Q: What does HSE06 (relaxed in HSE06) give for substitutional N at the O site in a-InGaZnO with In:Ga:Zn = 1:1:2 (where the removed O had bonds to In (2.04 and 2.17 Å) and Zn (2.07 and 2.10 Å)) (remark: a learned potential made the glass; not checked against measurements, and a related check on crystals missed; one site in one model)?
A: The reaction energy of filling the O vacancy (negative if favourable) (from ½N2, charge 0 when empty and -1 when filled, Fermi level at the conduction band minimum) is 0.88 eV and the reaction energy of filling the O vacancy (negative if favourable) (from ½N2, charge +2 when empty and -1 when filled, Fermi level at the conduction band minimum) is -0.52 eV.

Q: What does PBEsol at r2SCAN's lattice give for the O–H complex (O_i–H_i) in α-quartz SiO2 (P3221, No. 154) (charge 0, C1 symmetry, local vibrational mode: the 2nd highest of 2, a bend or wag of H across its bond to O, in a phonon gap) (remark: its lab check passed, but had no case like this)?
A: The harmonic wavenumber is 970 cm-1.